Simulation summary

According to ωB97M-V without VV10//ωB97X-D3(BJ), gaseous La(NCO)3 (name: tris(isocyanato)lanthanum) (remark: not checked against measurements) has a mean static electronic polarisability of 16.5 Å³.